Simulation summary

RPBE//r²SCAN+rVV10 predicts that tetrakis(dimethylamido)zirconium adsorbed on clean Cu(111) (0.88 nm² supercell) (remark: not checked against measurements; crowded by its periodic images) has an E_ads of the molecule (negative = bound) of 1.54 eV. DFT (PBEsol) gives SrAu2 [Imma] (r2SCAN structure, axes a < b < c) a ρ₀λ product along a (constant mean free path approximation) of 15.8 ×10⁻¹⁶ Ω m², a ρλ along the b axis at constant λ of 26.5 ×10⁻¹⁶ Ω m², a ρλ along the c axis at constant λ of 17.6 ×10⁻¹⁶ Ω m² and a constant-mean-free-path ρλ (harmonic mean over the three principal axes) of 19.0 ×10⁻¹⁶ Ω m². r2SCAN meta-GGA gives a free-standing (0001) slab, 3.02 nm thick, of Os [P6_3/mmc] (decomposed using atomic-sphere projections, conduction along [11-20] at 300 K, film of 14 atomic planes) a percentage of ballistic conductance due to states more than 75% localized within 5 Å of the surface of 13 %. HSE06 on r²SCAN geometries predicts that In_Al at the (11-20) prismatic stacking fault in AlN [P6_3mc] (1/2[1-101] shift, net charge 0 in units of the elementary charge) (remark: not checked against measurements) has an E_seg at the site nearest the fault plane, negative for binding of -0.213 eV. r²SCAN+rVV10 predicts that polar orthorhombic (Pca21) HfO2 with Sc on 9.38% of the cation sites and P on 9.38% of the cation sites (mechanically free, single Hf26Sc3P3O64 SQS, monodomain, long axis as 1, polarization as 3, sign of P taken from the fluorite reference) (remark: not checked against measurements) has a piezoelectric coefficient e31 of -2.13 C/m2, a piezoelectric coefficient e32 of -1.89 C/m2, a piezoelectric coefficient e15 of -0.27 C/m2 and a piezoelectric coefficient e24 of 0.64 C/m2. r²SCAN ΔSCF on r²SCAN+rVV10 geometries gives a surface O atom (bonded to 3 Al, and to Ti of the adsorbate; level with the adsorbate-free surface's top heavy atom; one of 3 alike) beside reacted TiI4 (split into I3Ti (on Al and O) and I (on Al)) on Al2O3(0001) (α phase, clean surface) (areal coverage of 0.73 per square nanometer) (remark: its lab check passed, but had no case like this; other products may be lower; less sure, as electrons probably drifted into a level that the hole pulls down) an O 1s BE (vs. E_vac of the adsorbate-free surface, one-point calibration to experiment) of 536.60 eV, an O 1s CLS relative to the substrate component of 1.26 eV and an O 1s final-state shift vs. the substrate line of -0.72 eV. rev-vdW-DF2 predicts that the band of the C-C stretch of CH bonded to two C (mixed with the bend of CH bonded to two C; skeletal bend at Si bonded to C and three O; the 3rd highest in wavenumber of 4 such; one mode per cell) at the reacting site after the step O-H* + SiPh(OMe)3 → O-SiPh(OMe)2* + MeOH on a-SiO2 with 4.1 surface OH sites per nm² (cell area 1.5 nm²) (remark: such values missed their lab check in r2SCAN+rVV10; one small patch, and a learned potential made the glass; the product may have lower forms) has a band position (harmonic approximation) of 1294 1/cm. r²SCAN+rVV10 with HSE06 band edges gives Sn substituting for Se in γ-InSe (Wyckoff 3a site, 3-fold coordinated by In, mean neighbour distance 2.65 Å) (remark: a further charge may be stable) a highest thermodynamically stable charge state of 0.00 e. rev-vdW-DF2 on r²SCAN+rVV10 geometries predicts that the reaction Si-O + H2O → Si-OH + H-O of one molecule with one Si-O bond in organosilicate glass (SiCOH) in porous form (methyl:Si = 2:3, cell formula Si27C18O45H54) (one site chosen for a low-lying TS, d(Si–O) = 1.61 Å, ∠Si–O–Si = 148°, 4 O on the attacked Si, 2 Si on the leaving O) (remark: the same calculation in r2SCAN+rVV10 missed its lab check on reaction energies; the glass is a bond-switching model) has an energy of reaction from the separated gas molecule and glass, negative when energetically favored of -0.21 eV. HISS gives a Si vacancy in zircon-type HfSiO4 (total spin moment of 3 μB in the +1 charge state and 2 μB in the 0 charge state) (remark: the same atoms are lower as another defect; the spin is unsure; such values missed their lab check) an Eem for electron capture at q = +1 (vertical, if radiative) of 4.25 eV, a vertical photoionization energy for electron emission from charge state 0 of 7.63 eV, an Eem for hole capture at q = 0 (vertical, if radiative) of 0.58 eV and a vertical photoionisation energy for hole release from charge state +1 of 3.95 eV. ωB97M-V//ωB97X-D3(BJ) predicts that gaseous AuF3 (name: gold trifluoride) has an energy change of the cation on relaxation from the neutral geometry of -0.19 eV and an anion relaxation energy (E_relaxed − E_neutral geometry) of -0.47 eV. ωB97M-V//ωB97X-D3(BJ) predicts that the gas-phase ion-pair formation e⁻ + BMe(OH2) → B(OH2)⁻ (as loosely held pieces) + CH3⁺ + e⁻ (remark: not checked against measurements) has a thermodynamic energy threshold E_thr at 0 K of 7.98 eV. r2SCAN meta-GGA predicts that a Si vacancy paired with a substitutional N impurity in Si (charge 0, Cs symmetry, local vibrational mode: the 2nd highest of 2) has a fraction of the mode's kinetic energy localized on the defect's N atom of 0.79, a squared amplitude of the normalized mass-weighted eigenvector on a Si atom 1.84 Å from the defect N, largest of 3 such values of 0.11, a fraction of the mode's kinetic energy on a Si atom 1.84 Å from the defect's N atom (2nd largest fraction among 3 such atoms) of 0.04, a kinetic energy fraction of the mode localised on the 3rd largest contributor of the 3 Si neighbours at 1.84 Å from the defect N of 0.04 and an angle between ⟨111⟩ and the displacement of the defect N atom of 20 degrees. optB88-vdW//rev-vdW-DF2 predicts that CH3CH2C adsorbed on Ni/Si-terminated NiSi(010) (axes b < a < c) (remark: the same calculation in rev-vdW-DF2 missed its lab check) has an E_f (vs. CH4(g), H2(g)) of 1.93 eV. rev-vdW-DF2 gives an antiparallel bilayer of GaSe in AbbA CbbC stacking (bottom-up stacking notation, uppercase anions) (remark: not checked against measurements; sensitive to the choice of valence shells) an energy relative to AbbA BaaB stacking of -3.07 meV per unit cell and an interlayer distance between facing atomic planes of 3.183 Å. LC-ωPBE-D3(BJ)/SMD//B3LYP-D4 predicts that the F⁻-assisted Si–O hydrolysis step in the aqueous etching of SiO2 (modeled by the Si(OSiH3)2F-OSiH3 cluster) (associative pathway, 3 additional explicit waters, etchant concentration 1 mol/L) (remark: this method missed its lab check; the change with temperature is unreliable) has a lg(k/s⁻¹) per bond from Eyring theory at 80 °C and c(etchant) = 1 mol/L of 3.4. PBE0-D3(BJ)//ωB97X-D3(BJ) gives the gas-phase dissociative ionization e⁻ + Sn(iPr) → Sn + iPr⁺ + 2 e⁻ (remark: not checked against measurements; an atom's spin-orbit lowering may be too small) a thermodynamic energy threshold E_thr at 0 K of 9.17 eV. LAK on r²SCAN geometries predicts that an In atom (neighbours O at 2.10, 2.17, 2.20, 2.20 and 2.48 Å; nearest metal Ga at 2.93 Å; 1.89 Å from the defect) at an O vacancy (charge +1; the missing O was bonded to 2 In and 1 Ga; nearest metals Ga at 1.7 Å, In at 1.9 Å, In at 2.4 Å, Zn at 3.2 Å and Zn at 3.3 Å) in amorphous InGaZnO4 (cooled at 3 K/ps) (remark: not checked against measurements; a learned potential made the glass; the isotropic part lacks core polarization; this form is never the stable one in HSE06) has a ¹¹⁵In isotropic hyperfine coupling constant of 962 MHz, a principal ¹¹⁵In hyperfine coupling constant of least magnitude of 900 MHz, a ¹¹⁵In HFCC (intermediate-magnitude principal component) of 904 MHz and a largest-magnitude eigenvalue of the In-115 hyperfine matrix of 1082 MHz. HSE06 + Boltzmann transport with a constant mean free path gives Pt2Ba [Fd-3m] (at the r2SCAN equilibrium geometry) (remark: the same calculation in r2SCAN missed its lab check; the mean Hall coefficient's sign depends on the scattering that is assumed) an ordinary low-field Hall coefficient RH at 295 K (negative for electrons) of -3.76 ×10⁻¹⁰ m³/C. r2SCAN meta-GGA gives the substitutional-interstitial Mo-H pair (Mo on the Al site) in Al [Fm-3m] (108-site supercell, pair separation 1.77 Å, 3 common host neighbors, H coordinated by 3 Al) (remark: not checked against measurements) a binding energy (positive for attraction) of 0.092 eV. r2SCAN meta-GGA predicts that a H interstitial defect paired with a substitutional Al impurity in Ge (at the measured lattice, charge 0, atom: Ge with 1 Al at 2.41 Å and 3 Ge at 2.43 to 2.44 Å, 2.4 Å from the defect) has a QTAIM atomic charge of Ge in the ground state of -0.54 e and a shift in the QTAIM atomic charge of Ge from its value in the defect-free crystal of -0.54 e. PBEsol + Boltzmann transport with a constant mean free path gives Ti2Ni-type CoHf2 (at the r2SCAN equilibrium geometry) (remark: the same calculation in r2SCAN missed its lab check) a Hall carrier concentration nH at 295 K (from the magnitude of the mean RH) of 2.65 ×10²² cm⁻³ and a μH/λ at 295 K (mean free path λ in nm) of 0.923 cm² V⁻¹ s⁻¹. PBEsol + SOC + Landauer transport gives the fcc Ir(111)/Ir(111) interface with 3.5 × 10¹⁴ Si atoms/cm² between the two sides (stacking from bottom to top, close-packed rows parallel, leads aligned) (remark: the same calculation in r2SCAN missed its lab check on sharp joins of pure metals; an idealized interface) a RA of 0.337 fΩ m², an average probability of electron reflection of 37.9 % and a conductance per area from the Landauer formula of 1.125 ×10¹⁵ S/m². RPBE//rev-vdW-DF2 predicts that Ta(HI)NI adsorbed on the N termination of epsilon-TaN(10-11) (remark: the same calculation in rev-vdW-DF2 missed its lab check; some starts fell apart, so it may be short-lived) has a ΔE_form (ref. Ta(s), HI(g), NH3(g), H2(g)) of -2.60 eV.